Crystal	Case	Theory	Remark	Result
gas-phase EI fragmentation pathway SnH$_{2}$Br$_{2}$ + e⁻ → SnHBr$_{2}$ + H⁺ + 2e⁻	-	PBE0-D3(BJ)//ωB97X-D3(BJ)	not checked against measurements	reaction threshold energy from thermochemistry at 0 K 16.48 eV
Mo (110), bare	MoO2Cl2 adsorbed on a full inhibitor layer of trimethoxy(phenyl)silane (bound by SiPh(OMe)3 → SiC9H13O3* + ½ H2; 1.3 per nm²), 1.54 nm² cell	transition-state theory on r²SCAN+rVV10	not checked against measurements; with estimated vibrations	Arrhenius E$_{a}$ for molecular desorption at 400 °C 4.73 eV; log10 of the frequency factor for molecular desorption in s⁻¹ at 400 °C 18.2; log10(k$_{des}$/s⁻¹) for molecular desorption at 250 °C -27.5; log10(k$_{des}$/s⁻¹) for molecular desorption at 400 °C -17.3; log10(k$_{des}$/s⁻¹) for molecular desorption at 550 °C -10.8